Ce6WO12 [No. 148] by r2SCAN meta-GGA -> density 7.00 g/cm³, energy above competing phases 44 meV/atom, cohesive energy 6.95 eV/atom
Ti2AlN [P63/mmc] by r2SCAN meta-GGA -> density 4.34 g/cm³, energy above competing phases -41 meV/atom, cohesive energy 5.73 eV/atom, states at Fermi level 0.46 per eV per atom [experiment: density 4.3 g/cm³]
Mn12Ru17 [I-43m] by r2SCAN meta-GGA -> density 10.21 g/cm³, energy above competing phases 152 meV/atom, cohesive energy 4.98 eV/atom, states at Fermi level 0.90 per eV per atom
SrCaGa4O8 [No. 44] by r2SCAN meta-GGA -> density 4.70 g/cm³, energy above competing phases 12 meV/atom, cohesive energy 5.16 eV/atom
Nb3Cl7 [No. 64] by r2SCAN+rVV10 -> density 3.84 g/cm³, energy above competing phases -11 meV/atom, cohesive energy 4.55 eV/atom [experiment: density 3.78 g/cm³]
CdAlSbTe [No. 160] by r2SCAN meta-GGA -> density 5.04 g/cm³, energy above competing phases 18 meV/atom, cohesive energy 2.77 eV/atom
Ti2V2Ni [No. 139] by r2SCAN meta-GGA -> density 6.12 g/cm³, energy above competing phases -3 meV/atom, cohesive energy 4.85 eV/atom, states at Fermi level 1.04 per eV per atom
ZrNi5B2 [No. 71] by r2SCAN meta-GGA -> density 8.08 g/cm³, energy above competing phases 22 meV/atom, cohesive energy 5.61 eV/atom, states at Fermi level 0.39 per eV per atom